rev-vdW-DF2 gives a (110) slab of ZrNbRu$_2$ [Fm-3m] (9.0 Å film) a work function of 4.45 eV.